Calculations on an aluminum-for-carbon substitution in 3C-SiC (q = +3, 2 unpaired spins, Al relaxed into an interstitial-vacancy-like geometry) with PBEsol (partly with r2SCAN force constants) + T-matrix (remark: not checked against measurements; the defect's scattering is probably a little low; a charged defect's resonance can depend on the cell's size; leaves out scattering by the defect's spin or reorientation; from a small supercell, whose images affect the defect strongly) yield a lowest resonant phonon-scattering frequency (sharp or broad, from the scattering phase shifts) of 4.5 THz.